Computed values

CdMg4Se4Te [Imm2] was studied in r2SCAN meta-GGA, where its mean atomic volume equals 28.1 Å3/atom. tetragonal CdGeN<sub>2</sub> [I-42d] (+0.8% biaxial strain in the (001) plane) was studied in r2SCAN meta-GGA, where its E(ε) − E(0) equals 0.790 meV/atom and its half-trace of the in-plane stress tensor (compression negative) equals 1.272 GPa.